| formula | system | method | remark | energy of the transition state less that on the clean surface, both relative to the gas [eV] |
|---|---|---|---|---|
| the reaction N2H4* → 2 NH2* on Ir(211) precovered with 1.6 (Cp) per nm² | 1.82 nm² cell | optB88-vdW//rev-vdW-DF2 | the same calculation in rev-vdW-DF2 missed its lab check on clean surfaces' barriers; the clean surface's cell may differ in width | 0.45 |
| elementary step Mo((CH3)3CN)2(N(CH3)2)2(ads) → Mo(CH3C(CH2)(CH3)N)((CH3)3CN)(N(CH3)2)2(ads) + H(ads) on NH-precovered Mo(321) (9.0 NH nm⁻²) | 1.67 nm² cell | rev-vdW-DF2 | this method missed its lab check on clean surfaces' barriers; the barrier may be far too high, as the path may not begin at the reactant's lowest pose; the search may have missed a lower arrangement of the layer; the clean surface was searched harder than the layer; it binds differently on the clean surface | 4.23 |
| Ru(acac)2(CO)2* → Ru(acac)(CO)2* + acac* step on Ru(0001) with 5.0 CH3 per 100 Å² preadsorbed | 1.59 nm² cell, acac: acetylacetonate | optB88-vdW//rev-vdW-DF2 | the same calculation in rev-vdW-DF2 missed its lab check on clean surfaces' barriers; the clean surface's value is doubtful | 1.68 |
| H2O2* → 2 OH* at an Rh(111) surface covered beforehand by 1.9 (EtCp) per square nanometre | 1.57 nm² cell | optB88-vdW//rev-vdW-DF2 | the same calculation in rev-vdW-DF2 missed its lab check on clean surfaces' barriers; the clean surface's cell may differ in width; the clean surface's value is doubtful; the top lies below the separated reactants or products | -0.13 |
| the reaction Co(iPr-dad)2* → Co(CH3CH(CH3)NCHCNCH(CH3)CH3)(iPr-dad)* + H* on Co/Si-terminated CoSi(100) precovered with 0.6 iPr-dad per nm² | 1.56 nm² cell, iPr-dad: 1,4-diisopropyl-1,4-diazabutadiene | RPBE//rev-vdW-DF2 | - | 0.50 |
| SiHI2* → SiI2* + H* on Ru/Si-terminated CsCl-type RuSi(110) with 14.4 F/nm² preadsorbed | 0.97 nm² cell | rev-vdW-DF2 | this method missed its lab check on clean surfaces' barriers; the layer has a lower arrangement that the search missed; the surface itself rearranges; the layer rearranges into a lower form than its reference; the search may have missed a lower arrangement of the layer; may include a further rebuilding of the surface; the layer is metastable; only an estimate, as no saddle converged | 1.95 |
| the reaction Ru(acac)2(CO)2* → Ru(acac)2(CO)* + CO* on Al-terminated RuAl(100) precovered with 22.3 Ru per nm² | 1.61 nm² cell, acac: acetylacetonate | RPBE//rev-vdW-DF2 | the program warned about an electronic state; the search may have missed a lower arrangement of the layer; the clean surface was searched harder than the layer; it binds differently on the clean surface | -0.74 |
| the reaction TiCpCl3* → TiCpCl2* + Cl* on Al-terminated Al3Ti(110) precovered with 7.1 CH3 per nm² | 1.4 nm² cell | RPBE//rev-vdW-DF2 | the layer has a lower arrangement that the search missed; the saddle has no imaginary mode on a rigid slab; the program warned about an electronic state; the search may have missed a lower arrangement of the layer; the layer is metastable; it binds differently on the clean surface | 1.28 |
| SiH3Cl(a) → SiH2Cl(a) + H(a) on Si-terminated t-MoSi2(112) predosed to a coverage of 5.6 I atoms/nm² | 1.24 nm² cell | optB88-vdW//rev-vdW-DF2 | the same calculation in rev-vdW-DF2 missed its lab check on clean surfaces' barriers; the surface itself rearranges; the layer rearranges into a higher form than its reference, and a lower one may exist; the search may have missed a lower arrangement of the layer; it binds differently on the clean surface | 0.95 |
| the reaction Ni(acac)2* → Ni(CH3C(O)CHC(CH2)O)(acac)* + H* on Ni/Si-terminated NiSi(111) precovered with 7.8 Ni per nm² | 1.54 nm² cell, acac: acetylacetonate | rev-vdW-DF2 | this method missed its lab check on clean surfaces' barriers; it binds differently on the clean surface | 0.12 |
| Cu(acac)2(ads) → Cu(acac)(ads) + acac(ads) on CH3CH(CH2)CH3-precovered θ-CuAl2(001), Al termination (1.6 CH3CH(CH2)CH3/nm²) | 1.83 nm² cell, acac: acetylacetonate | r2SCAN+rVV10//rev-vdW-DF2 | the same calculation in rev-vdW-DF2 missed its lab check on clean surfaces' barriers; the surface itself rearranges; counts from the reactant's rearranged layer; the clean surface's value is doubtful; it binds differently on the clean surface | -0.79 |
| AlCl3* → AlCl2* + Cl* on F-precovered, Al-terminated Al3Ta(110) (15.1 F/nm²) | 1.4 nm² cell | rev-vdW-DF2 | this method missed its lab check on clean surfaces' barriers; the surface itself rearranges; counts from the reactant's rearranged layer; the search may have missed a lower arrangement of the layer; may include a further rebuilding of the surface; it binds differently on the clean surface | 0.53 |
| the reaction Sc(Me-amd)3* → Sc(CH3NC(CH3)NCH2)(Me-amd)2* + H* on Al/Sc-terminated Al3Sc(111) precovered with 10.3 Sc per nm² | 2.03 nm² cell, Me-amd: N,N'-dimethylacetamidinate | optB88-vdW//rev-vdW-DF2 | the same calculation in rev-vdW-DF2 missed its lab check on clean surfaces' barriers; the barrier may be too high, as the path starts above the reactants' lowest state; the surface itself rearranges; it binds differently on the clean surface | -4.82 |
| reaction Ni(CH2CHCH2)(Cp)* → Ni(CH2CHCH2)* + (Cp)* on Si-terminated NiSi2(111) precovered with 2.6 N(CH3)2 per nm² | 1.15 nm² cell | optB88-vdW//rev-vdW-DF2 | the same calculation in rev-vdW-DF2 missed its lab check on clean surfaces' barriers; the clean surface's value is doubtful; it binds differently on the clean surface | 0.52 |